Computed values

Formula & Symmetry & Theory & Remark & Formation energy from the elements [eV atom⁻¹] \\
\hline
SrMg2F6 & P-31m & SevenNet-0 (machine-learned potential) & - & -3.63 \\
Pd3Pt3AlIn & C2/m & r²SCAN+D3(BJ) & - & -0.55 \\
intermetallic HfSc$_2$Pt$_2$Ag$_3$ & Amm2, no. 38 & GGA-PBEsol & - & -0.66 \\
Cr$_2$AlInSe$_6$ (chromium aluminum indium selenide) & Cm, no. 8 & SevenNet-0 (machine-learned potential) & doubtful: it includes the strain energy of another functional's geometry & -0.59 \\
Ga6Al2AsSb7 & Cm & WC & doubtful: it includes the strain energy of another functional's geometry & -0.14 \\
SrPdRuGe$_2$ (strontium palladium ruthenium germanide) & I-4m2, no. 119 & rMS-RPBEl & doubtful: it includes the strain energy of another functional's geometry & -0.62 \\
Y5RuCu4 & P4/mmm & GGA-PBEsol & - & -0.25 \\
Ba$_2$AuO$_2$I & R-3m, no. 166 & HSE06 & - & -2.00 \\
Zr$_2$TiNb$_2$N$_5$ (zirconium titanium niobium nitride) & I4mm, no. 107 & HSE06 & doubtful: it includes the strain energy of another functional's geometry & -1.49 \\
Sn4PtS9Se & Cm & LDA & doubtful: it includes the strain energy of another functional's geometry & -0.52 \\
Ti$_3$Cu$_2$AgS$_8$ (titanium copper silver sulfide) & R-3m, no. 166 & N12 & - & -0.77 \\
PdTe$_5$ (palladium telluride) & P2/m, no. 10 & r²SCAN & - & -0.14 \\